We ran ωB97M-V//ωB97X-D3(BJ) on the electron-induced breakup of a free Se(CF3) molecule into atomic selenium, the CF3⁺ cation and 2 outgoing electrons (remark: not checked against measurements) and found that its thermodynamic energy threshold E_thr at 0 K is 11.59 eV.
When the gas-phase dissociative ionization e⁻ + BHCl2 → BHCl⁺ + Cl + 2 e⁻ is calculated with r²SCAN-D4//ωB97X-D3(BJ) (remark: not checked against measurements), the thermodynamic energy threshold E_thr at 0 K is 12.87 eV.
We ran PBE0-D3(BJ)//ωB97X-D3(BJ) on the gas-phase ion-pair formation e⁻ + InMe2(O2CH) → InMe(O2CH)⁺ + CH3⁻ + e⁻ (remark: not checked against measurements) and found that its thermodynamic energy threshold E_thr at 0 K is 9.52 eV.
We ran ωB97M-V//ωB97X-D3(BJ) on the gas-phase ion-pair formation e⁻ + SiH3(OSiMe3) → SiH3⁻ + OSiMe3⁺ (rearranged) + e⁻ (remark: not checked against measurements) and found that its thermodynamic energy threshold E_thr at 0 K is 10.00 eV.
We ran r²SCAN-D4//ωB97X-D3(BJ) on the gas-phase dissociative electron attachment e⁻ + Hf(NMe2)(OMe) → Hf(OMe) + NMe2⁻ (remark: not checked against measurements) and found that its thermodynamic energy threshold E_thr at 0 K is 3.18 eV.
We ran PBE0-D3(BJ)//ωB97X-D3(BJ) on the gas-phase dissociative ionization e⁻ + InMe(OSiH3) → InMe + SiH3O⁺ (rearranged) + 2 e⁻ (remark: not checked against measurements) and found that its thermodynamic energy threshold E_thr at 0 K is 8.97 eV.
We ran PBE0-D3(BJ)//ωB97X-D3(BJ) on the gas-phase ion-pair formation e⁻ + ZnH(NEtMe) → Zn(NEtMe)⁺ + H⁻ + e⁻ (remark: not checked against measurements) and found that its thermodynamic energy threshold E_thr at 0 K is 9.82 eV.
We ran B2GP-PLYP-D3(BJ)//ωB97X-D3(BJ) on the gas-phase dissociative electron attachment e⁻ + Zn(CH2Ph)Cl → Zn(CH2Ph)⁻ + Cl (remark: not checked against measurements) and found that its thermodynamic energy threshold E_thr at 0 K is 3.18 eV.